{"compound": "LiH3N3C3O3Cl", "space_group": "R3m", "system": "neutral H vacancy, 28-atom cell", "method": "DFT (PBEsol)", "net μ_spin per cell [μB]": 1, "maximum local spin moment [μB]": 0.428}
{"compound": "NbTe4", "space_group": "C2/c", "system": "Co substituting for Nb, 1 in 6", "method": "N12", "remark": "doubtful: the moment doesn't fit the electron count, so bands are partly filled on this k-mesh", "net μ_spin per cell [μB]": 2.741, "maximum local spin moment [μB]": 1.624}
{"compound": "Ba3OS2", "space_group": "P-3m1", "system": "neutral missing Ba atom (next to 6 S), 24-site supercell", "method": "DFT (PBEsol)", "net μ_spin per cell [μB]": 1.99, "maximum local spin moment [μB]": 0.219}
{"compound": "CoAuAgSn2", "space_group": "P3m1", "system": "neutral missing Au atom, 30-site supercell", "method": "HSE06 hybrid DFT", "remark": "doubtful", "net μ_spin per cell [μB]": 6.748}
{"compound": "V2Pd", "space_group": "Fd-3m", "system": "Co substituting for Pd, 1 in 8", "method": "HSE06 hybrid DFT", "remark": "doubtful", "net μ_spin per cell [μB]": 4.036}
{"compound": "GaAl6P4As3", "space_group": "R3m", "system": "neutral Al vacancy (site 3 of 6), 42-atom cell", "method": "DFT (PBEsol)", "remark": "doubtful: the moment doesn't fit the electron count, so bands are partly filled on this k-mesh", "net μ_spin per cell [μB]": 0.750, "maximum local spin moment [μB]": 0.234}
{"compound": "RbKFe2Se4", "space_group": "C2", "system": "P-for-Se substitution (5-fold site), 1 in every 16 substituted", "method": "r2SCAN meta-GGA", "net μ_spin per cell [μB]": 1, "maximum local spin moment [μB]": 3.414}
{"compound": "La2Zr2O7", "space_group": "Fd-3m", "system": "Au-for-Zr substitution, 1 in every 8 substituted", "method": "DFT (PBEsol)", "net μ_spin per cell [μB]": 1, "maximum local spin moment [μB]": 0.337}
{"compound": "Na2AuCoO4", "space_group": "Amm2", "system": "neutral O interstitial, 32-site supercell", "method": "r2SCAN meta-GGA", "remark": "not the ground state; doubtful", "net μ_spin per cell [μB]": 8, "maximum local spin moment [μB]": 1.625}
{"compound": "InGa2AlP4", "space_group": "P3m1", "system": "neutral missing Ga atom (site 1 of 2), 32-site supercell", "method": "vdW-DF-C09", "net μ_spin per cell [μB]": 1.065, "maximum local spin moment [μB]": 0.386}
{"compound": "stillwellite-type PbBPO5", "system": "neutral Li in an interstitial position, 24-site supercell", "method": "r2SCAN meta-GGA", "net μ_spin per cell [μB]": 1, "maximum local spin moment [μB]": 0.108}
{"compound": "Mg2SiTe4", "space_group": "I-42m", "system": "As substituting for Te, 1 in 20", "method": "DFT (PBEsol)", "net μ_spin per cell [μB]": 1, "maximum local spin moment [μB]": 0.319}